Simulation summary

formula; symmetry; system; functional; result
Ni4PtMn3; No. 12; -; GGA-PBEsol; volume 12 Å³/atom
AlNiLaMg; -; (110) thin film, thickness t ≈ 8 Å (ordered-cell indices), Ga substitution at the outermost Al sites; r²SCAN; theoretical band gap 0.0 eV